Calculated properties

With rev-vdW-DF2, we obtain for SiH₂I₂ on silicon-terminated tetragonal MoSi₂(112) with a pre-existing CO coverage of 9.7 per nm² (1.24 nm² cell) (remark: the surface itself rearranges; the layer rearranges into a lower form than its reference; an adsorbed state may be short-lived; the layer has a lower arrangement that the search missed; may include a further rebuilding of the surface) a net Bader charge of the adsorbate of 0.24 e, a change in work function due to adsorption of -0.62 eV and a highest adsorbate normal-mode frequency (harmonic approximation) of 2242 cm^-1.
With r²SCAN, we obtain for a vacancy on the In sublattice neighboring In-site Ga in bixbyite In₂O₃ [Ia3̄, #206] (on the In site with 6 O neighbours at a mean 2.19 Å and the In site with 6 O neighbours at a mean 2.19 Å, net spin 2 μB at charge +1 and 1 μB at charge 0) (remark: the same atoms are lower as another defect; the host also self-traps holes; such barriers missed their lab check, and real ones can be far lower) a classical hole trapping barrier from configuration-coordinate potential energy curves, defect charge 0 before capture of 0.01 eV and a Marcus barrier for hole capture in charge state 0 of 0.01 eV.
Calculations on Ga-site In neighboring Ga-site Cd in wurtzite GaN [P6₃mc, #186] (charge +1, spin 1, about C1 symmetry, nucleus: In with 4 N at 2.10 to 2.12 Å, part of the defect, 5.15 Å from the atom with the most spin) with PBEsol on HSE06 geometries yield an indium-115 quadrupole coupling constant eQV_zz/h of 65.3 MHz and a site spin magnetisation (Voronoi-cell integration) of 0.003 electrons.
Calculations on the reaction Zn-O + H2 → Zn-H + H-O of one molecule with one Zn-O bond in a-InGaZnO₄ (at one 2.06 Å bond picked as typical, with the attacked Zn bonded to 5 O, and the leaving O to 2 Zn and 2 In at angles of 84°, 115° and 138° to the bond) with transition-state theory on r2SCAN+rVV10 (remark: not checked against measurements; a learned potential made the glass; reducing the cations instead may be far more favourable; no tunnelling or back reaction) yield a log₁₀ A (pre-exponential factor A in s⁻¹, with zero-point correction, 25 °C) of 13.4, a log₁₀ A (pre-exponential factor A in s⁻¹, with zero-point correction, 400 °C) of 12.9 and a log₁₀ A (pre-exponential factor A in s⁻¹, with zero-point correction, 900 °C) of 12.7.
With r2SCAN+rVV10, we obtain for the reaction La-O + NH3 → La-NH2 + H-O of one molecule with one La-O bond in a-La₂Hf₂O₇ (at one 2.55 Å bond picked as typical, with the attacked La bonded to 8 O, and the leaving O to 1 Hf and 3 La at angles of 90°, 102° and 103° to the bond) (remark: a learned potential made the glass; other bonds change too; the energy may include a settling of the glass; a higher saddle may lie on the way) a ΔZPE‡ relative to the separated gas molecule and glass host of 0.03 eV.
Calculations on one Br atom on free-standing graphene with a divacancy rebuilt as three pentagons and three heptagons (where it lands) with r2SCAN+rVV10 (remark: within the noise) yield a 2nd highest harmonic normal-mode frequency of the guest with all host atoms fixed of 89 cm^-1 and a 3rd highest harmonic vibrational frequency of the guest (sheet fixed) of 70 cm^-1.
Calculations on a Zn atom (bonded to 4 O; 2.92 Å from the defect) at an O vacancy holding one H (charge +1; as H on metal; the missing O was bonded to 2 Ga and 1 Zn; nearest metals Ga at 1.8 Å, Zn at 2.1 Å, Ga at 2.8 Å, Zn at 2.9 Å and Ga at 3.2 Å) in amorphous Ga-Zn mixed oxide with a molar Ga-to-Zn ratio of 1:1 with HSE06 on r2SCAN geometries (remark: such values missed their lab check; a learned potential made the glass) yield a ⁶⁷Zn quadrupolar coupling constant C_Q of -15.1 MHz.
With RPBE//r2SCAN+rVV10, we obtain for initially bare Mo(211), after adsorbing 8.3 N per nm² (0.97 nm² cell) (remark: a rebuilt layer, which a real surface needn't reach; r2SCAN+rVV10 missed its lab check on level shifts; r2SCAN+rVV10's magnetism here may be an artefact) a Φ of 4.33 eV and a work function shift with respect to the unmodified surface of 0.40 eV.
With r2SCAN + transition-state theory with a kT/h prefactor, we obtain for a regular Si-N bond near the nitrided SiO₂/4H-SiC interface on the polar faces (1.6 Å into the amorphous SiO2 from interface 1, the Si face, (0001), of 4H-SiC against nitrided SiO2, total charge 0, reaction: Si-N + HF → Si-F + H-N) (remark: one path at one site in one model; may include a change elsewhere in the stack; not checked against measurements) a log10(k_f/s⁻¹) with zero-point energy correction at 125 °C of -0.9, a log10(k_f/s⁻¹) with zero-point energy correction at 400 °C of 5.0, a log10 of the ZPE-corrected reverse rate constant in s⁻¹ at 125 °C of -1.9 and a log10 of the ZPE-corrected reverse rate constant in s⁻¹ at 400 °C of 4.4.
Calculations on Sc on Hf's site in HfZrO4 [Pc] (net spin 1 μB at charge 0 and 0 μB at charge -1) with r²SCAN (remark: the same atoms are lower as another defect; the host also self-traps holes; from an extrapolated curve; such barriers missed their lab check, and real ones can be far lower) yield a classical hole trapping barrier from configuration-coordinate potential energy curves, defect charge -1 before capture of 0.15 eV and a Marcus barrier for hole capture in charge state -1 of 0.17 eV.
With rev-vdW-DF2, we obtain for O₂* on Rh(211) at an EtCp precoverage of 1.7 nm⁻² (1.78 nm² cell) (remark: it may split as it lands) a closest O(ads)–Rh(surf) contact of 1.93 Å and an adsorbate O–O bond length of 1.40 Å.
Calculations on the reaction Ta(NH2)Cp2* → TaCp2(NH)* + H* on N-terminated ε-TaN(10-11) with r2SCAN+rVV10//rev-vdW-DF2 (remark: this method puts whole depositions too far uphill) yield a reaction energy with each species adsorbed separately of -1.60 eV.
Calculations on Hf(MeCp)2(CH3) adsorbed on Si-terminated HfSi(210) (axes b < c < a) with rev-vdW-DF2 (remark: this method missed its lab check) yield an E_form (ref. Hf(s), CH₄(g), H₂(g)) of 9.65 eV.
With LAK on r2SCAN geometries, we obtain for a Ga atom (bonded to 5 O; to 4 O without the defect; 3.11 Å from the defect) at interstitial H (charge -1; as a hydroxyl; nearest metals Ga at 2.3 Å, Ga at 2.3 Å, Zn at 2.8 Å, Zn at 3.0 Å and In at 3.0 Å) in amorphous phase of In-Ga-Zn-O with 1:2:1 cation stoichiometry (remark: such values missed their lab check; a learned potential made the glass; metals trap two of the electrons, and in HSE06 such forms are almost never as stable as charge +1; includes a lasting rearrangement of the glass) a ⁷¹Ga QCC (C_Q) of -20.0 MHz.
Calculations on Si on Zn's site next to Sn on Zn's site in wurtzite ZnO [P63mc] (charge +2, Cs symmetry, local vibrational mode: the 3rd highest of 6) with r²SCAN (remark: its lab check passed, but had no case like this) yield a change in harmonic wavenumber when the defect's silicon-28 atom is replaced by silicon-30 of -11.6 cm^-1.
Calculations on a Si dangling bond (backed by three Si, a model of the Pb1 centre) with As in place of the Si near the interface of Si(001)/Si₄O₅N₂ interface (1.1 Å into the Si from interface 2) with HSE06 (remark: one site in one model; one charge is only metastable; this method missed its lab check) yield a trap energy E_T − E_V for the +2/+1 transition, referenced to the Si valence band of -0.33 eV, a trap energy E_T − E_V for the +2/0 transition, referenced to the Si valence band of -0.60 eV and a trap energy E_T − E_V for the +1/0 transition, referenced to the Si valence band of -0.87 eV.